First-principles data

[r²SCAN+rVV10] dimerized Si(100)-(2×1) surface saturated with one H atom per dimer atom, reaction SiH3Me → SiH2Me* + H* (opening one of the surface's Si-Si bonds; SiH3Me = methylsilane), 1.18 nm² of surface per supercell: Si-Si separation at the saddle point (bond formed in the reaction) = 3.17 Å, dTS(H–Si) of the bond formed in the reaction = 1.64 Å, dTS(Si–H) of the bond cleaved in the reaction = 1.57 Å, transition-state distance of the cleaved Si-Si bond = 3.44 Å, lower limit of the transition-state imaginary frequency = 230 cm-1, ZPE correction to ETS (reference: separated reactants) = -0.03 eV